Simulation summary

[Mn(H3SiO4)(H2O)5]+ in water, octahedral, sextet, ligand bound by 1 O, protonated at O ×3; ligand, in any protonation state: silicate; B3LYP-D4/C-PCM with 12 explicit outer waters; average Mn–O(ligand) bond length: 2.063 Å; mean Mn–O(H2O) bond length: 2.270 Å; number of H-bonds donated to outer-shell waters: 11; number of H-bonds accepted from outer-shell waters: 7